| formula | symmetry | method | result |
|---|---|---|---|
| actinium silver cobalt oxide (Ac<sub>3</sub>AgCo<sub>2</sub>O<sub>9</sub>) | Cc, #9 | r2SCAN+U | shortest Co–O bond length 1.89 angstrom; shortest Ag–O bond length 2.12 angstrom; shortest Ac–O bond length 2.49 angstrom |
| fergusonite ytterbium tantalate | C2/c, #15 | r2SCAN | shortest Ta–O bond length 1.86 angstrom; shortest Yb–O bond length 2.27 angstrom |
| monoclinic Rb2TlAgCl6 | P2_1/c | r2SCAN+rVV10 | shortest Tl–Cl bond length 2.61 angstrom; shortest Ag–Cl bond length 2.65 angstrom; shortest Rb–Cl bond length 3.29 angstrom |
| chromium zirconium sulfide (CrZr<sub>3</sub>S<sub>8</sub>) | R-3m, #166 | r2SCAN+rVV10 | shortest Cr–S bond length 2.43 angstrom; shortest Zr–S bond length 2.55 angstrom |
| Ag4Se | I4/m | r2SCAN | d<sub>NN</sub>(Ag–Ag) 2.88 angstrom; shortest Ag–Se bond length 2.96 angstrom |
| manganese vanadium selenide (MnVSe<sub>4</sub>) | P2/m, #10 | r2SCAN+rVV10 | shortest Mn–Se bond length 2.47 angstrom; shortest V–Se bond length 2.50 angstrom |
| LiSrC<sub>3</sub>O<sub>3</sub>N<sub>3</sub> | C2/c, #15 | r2SCAN | shortest C–O bond length 1.28 angstrom; shortest C–N bond length 1.34 angstrom; shortest Li–O bond length 1.92 angstrom; shortest Sr–O bond length 2.62 angstrom |
| CsNa2Sn2Cl7 | Imm2 | r2SCAN+rVV10 | shortest Sn–Cl bond length 2.59 angstrom; shortest Na–Cl bond length 2.78 angstrom; shortest Cs–Cl bond length 3.80 angstrom |
| TaW3 | Immm | r2SCAN | d<sub>NN</sub>(W–W) 2.74 angstrom; shortest Ta–W bond length 2.77 angstrom |
| titanium platinum antimonide (TiPt<sub>5</sub>Sb) | P4/mmm, #123 | r2SCAN | shortest Pt–Sb bond length 2.73 angstrom; d<sub>NN</sub>(Pt–Pt) 2.75 angstrom; shortest Ti–Pt bond length 2.75 angstrom |
| samarium gallium garnet (Sm<sub>3</sub>Ga<sub>5</sub>O<sub>12</sub>) | - | r2SCAN | shortest Ga–O bond length 1.85 angstrom; shortest Sm–O bond length 2.39 angstrom |
| hafnium ruthenium carbide (Hf<sub>2</sub>Ru<sub>6</sub>C) | Fm-3m, #225 | r2SCAN | shortest Ru–C bond length 2.05 angstrom; shortest Hf–Ru bond length 2.82 angstrom |
| terbium iron nitride (Tb<sub>2</sub>Fe<sub>17</sub>N<sub>3</sub>) | R-3m, #166 | r2SCAN | shortest Fe–N bond length 1.89 angstrom; d<sub>NN</sub>(Fe–Fe) 2.41 angstrom; shortest Tb–N bond length 2.51 angstrom |
| NaLiTeF<sub>6</sub> | P4<sub>2</sub>nm, #102 | r2SCAN | shortest Li–F bond length 2.06 angstrom; shortest Te–F bond length 2.08 angstrom; shortest Na–F bond length 2.21 angstrom |
| NaAl(SeO4)2 | C2/m | r2SCAN | shortest Se–O bond length 1.60 angstrom; shortest Al–O bond length 1.85 angstrom; shortest Na–O bond length 2.43 angstrom |
| sodium lanthanum scandium telluride (Na<sub>2</sub>LaScTe<sub>4</sub>) | P2/m, #10 | r2SCAN+rVV10 | shortest Sc–Te bond length 2.98 angstrom; shortest Na–Te bond length 3.14 angstrom; shortest La–Te bond length 3.18 angstrom |
| titanium nickel arsenide (Ti<sub>6</sub>NiAs<sub>2</sub>) | P-62m, #189 | r2SCAN | shortest Ti–Ni bond length 2.41 angstrom; shortest Ti–As bond length 2.65 angstrom |
| CrPSe<sub>3</sub>S | C2/m, #12 | r2SCAN+rVV10 | shortest P–S bond length 2.09 angstrom; shortest P–Se bond length 2.18 angstrom; shortest Cr–S bond length 2.44 angstrom |
| MgHf4Pd15 | P4/mmm | r2SCAN | shortest Hf–Pd bond length 2.72 angstrom; d<sub>NN</sub>(Pd–Pd) 2.80 angstrom; shortest Mg–Pd bond length 2.81 angstrom |
| Pt-Zn-In compound Pt<sub>2</sub>ZnIn | I4/mmm, #139 | r2SCAN | shortest Pt–In bond length 2.79 angstrom; shortest Pt–Zn bond length 2.79 angstrom |
| C<sub>3</sub>H<sub>4</sub>N<sub>4</sub> | P-1, #2 | r2SCAN+rVV10 | shortest H–N bond length 1.02 angstrom; shortest C–H bond length 1.08 angstrom; shortest C–N bond length 1.32 angstrom; d<sub>NN</sub>(N–N) 1.32 angstrom |
| Ta-Rh compound TaRh | P4/mmm, #123 | r2SCAN | shortest Ta–Rh bond length 2.78 angstrom |
| Zr4Ag5 | I4/mmm | r2SCAN | shortest Zr–Ag bond length 2.92 angstrom |
| Nb-Rh-Ga compound NbRh<sub>5</sub>Ga<sub>4</sub> | P4/mmm, #123 | r2SCAN | shortest Rh–Ga bond length 2.56 angstrom; shortest Nb–Rh bond length 2.83 angstrom |